Simulation summary

When the gas-phase ion-pair formation e⁻ + RuCp(SiH3)(CO)2 → RuCp(CO)2⁺ + SiH3⁻ + e⁻ is calculated with r2SCAN-D4//ωB97X-D3(BJ) (remark: not checked against measurements), the thermodynamic energy threshold E_thr at 0 K is 8.74 eV.
When the gas-phase ion-pair formation e⁻ + PMe2(OtBu) → PMe2⁻ + OtBu⁺ (rearranged) + e⁻ is calculated with r2SCAN-D4//ωB97X-D3(BJ) (remark: not checked against measurements), the thermodynamic energy threshold E_thr at 0 K is 8.85 eV.
When the gas-phase ion-pair formation e⁻ + CF3CO → CF2CO⁺ + F⁻ + e⁻ (parent molecule: trifluoroacetyl radical) is calculated with r2SCAN-D4//ωB97X-D3(BJ) (remark: not checked against measurements), the thermodynamic energy threshold E_thr at 0 K is 9.80 eV.
We ran ωB97M-V//ωB97X-D3(BJ) on the gas-phase dissociative ionization e⁻ + Pd(allyl)(OH) → Pd(allyl) + OH⁺ + 2 e⁻ (remark: not checked against measurements; unsure, as CCSD(T) disagrees) and found that its thermodynamic energy threshold E_thr at 0 K is 16.20 eV.
We ran ωB97M-V//ωB97X-D3(BJ) on the gas-phase dissociative ionization e⁻ + AlMe2(OiPr) → AlMe2⁺ + OiPr + 2 e⁻ (remark: not checked against measurements) and found that its thermodynamic energy threshold E_thr at 0 K is 11.13 eV.
When the gas-phase dissociative ionization e⁻ + SiMe2(OH)2 → SiMe2(OH)⁺ + OH + 2 e⁻ is calculated with r2SCAN-D4//ωB97X-D3(BJ) (remark: not checked against measurements), the thermodynamic energy threshold E_thr at 0 K is 11.76 eV.
When the gas-phase dissociative electron attachment e⁻ + InF3(py) → InF2(py)⁻ (as loosely held pieces) + F (py: pyridine) is calculated with PBE0-D3(BJ)//ωB97X-D3(BJ) (remark: not checked against measurements), the thermodynamic energy threshold E_thr at 0 K is 2.19 eV.
We ran CCSD(T)//ωB97X-D3(BJ) on the gas-phase dissociative ionization e⁻ + InMe2I → InMeI + CH3⁺ + 2 e⁻ (remark: not checked against measurements) and found that its thermodynamic energy threshold E_thr at 0 K is 12.44 eV.
When the gas-phase dissociative ionization e⁻ + CHF2CF2CH2F → CHF2CF2CH2⁺ (rearranged) + F + 2 e⁻ (parent molecule: 1,1,2,2,3-pentafluoropropane) is calculated with PBE0-D3(BJ)//ωB97X-D3(BJ), the thermodynamic energy threshold E_thr at 0 K is 12.44 eV.
When the gas-phase dissociative electron attachment e⁻ + MoOCl(OH) → MoCl(OH) + O⁻ is calculated with PBE0-D3(BJ)//ωB97X-D3(BJ) (remark: not checked against measurements), the thermodynamic energy threshold E_thr at 0 K is 5.12 eV.
We ran PBE0-D3(BJ)//ωB97X-D3(BJ) on electron-impact ion-pair formation from gas-phase Rh(CO)3(NO) yielding Rh(CO)3⁺ and NO⁻ (remark: not checked against measurements) and found that its thermodynamic energy threshold E_thr at 0 K is 8.76 eV.
We ran PBE0-D3(BJ)//ωB97X-D3(BJ) on the gas-phase DEA pathway of GeH2(OH2) with GeH2⁻ as the ionic fragment and H2O as the neutral fragment (remark: not checked against measurements) and found that its thermodynamic energy threshold E_thr at 0 K is -0.64 eV.